Simulation summary

Calculations on Ti2Pt3Cu3 [R32, No. 155] with DFT-r2SCAN yield a density of electronic states g(E) within roughly 0.4 eV on either side of the Fermi level of 0.383 states/eV per atom.
Calculations on VPd12 [Im-3] with DFT (LDA) yield a density of electronic states g(E) within roughly 0.4 eV on either side of the Fermi level of 1.286 states/eV per atom.
Calculations on a neutral zirconium-site vacancy (4-fold site) in Zr4SiC2 [P2_1/m, No. 11] (28 atoms/cell) with r2SCAN+D3(BJ)-ATM yield a density of electronic states g(E) within roughly 0.4 eV on either side of the Fermi level of 0.492 states/eV per atom.
With DFT-PBEsol, we obtain for LaYPd5Ga2 [P4/mmm, No. 123] a density of electronic states g(E) within roughly 0.4 eV on either side of the Fermi level of 0.507 states/eV per atom.
With DFT-r2SCAN, we obtain for Al substituting for Ge (5-fold site) in Ni2ZrGe2 [P4/nmm] (1 in 16) a density of electronic states g(E) within roughly 0.4 eV on either side of the Fermi level of 0.511 states/eV per atom.
With DFT-PBEsol, we obtain for neutral nitrogen at an interstitial site in La2RuIrP2O2 [P-4m2, No. 115] (32 atoms/cell) a density of electronic states g(E) within roughly 0.4 eV on either side of the Fermi level of 0.143 states/eV per atom.
With DFT-r2SCAN, we obtain for gold on the vanadium site in orthorhombic perovskite CaVO3 (on 1 of 8 sublattice sites) a density of electronic states g(E) within roughly 0.4 eV on either side of the Fermi level of 0.306 states/eV per atom.
With optB88-vdW, we obtain for arsenic on the silicon site in TiRuSi [Pnma, No. 62] (on 1 of 8 sublattice sites) a density of electronic states g(E) within roughly 0.4 eV on either side of the Fermi level of 0.598 states/eV per atom.
With DFT-r2SCAN, we obtain for Al substituting for Nb (5-fold site) in gamma-Nb4N3 [I4/mmm] (1 in 20) a density of electronic states g(E) within roughly 0.4 eV on either side of the Fermi level of 0.379 states/eV per atom.
With DFT-r2SCAN, we obtain for zinc on the palladium site (10-fold site) in Hf2VPd2Ni2As4 [Pm, No. 6] (on 1 of 6 sublattice sites) a density of electronic states g(E) within roughly 0.4 eV on either side of the Fermi level of 0.350 states/eV per atom, a spin polarisation near the Fermi level of 36.07 %, a total magnetization of the cell of 5.275 Bohr magnetons and a largest on-site spin moment of 1.930 Bohr magnetons.
With DFT-PBEsol, we obtain for SrZn [Pnma, No. 62] a density of electronic states g(E) within roughly 0.4 eV on either side of the Fermi level of 0.903 states/eV per atom.
With DFT-HSE06, we obtain for phosphorus on the boron site in LaRu2In2B [P4/mmm, No. 123] (on 1 of 4 sublattice sites) a density of electronic states g(E) within roughly 0.4 eV on either side of the Fermi level of 0.332 states/eV per atom.